Simulation summary

[PBEsol] ScLa2Y (space group #119) (remark: without LO-TO splitting): ω_max(Γ) = 141 cm⁻¹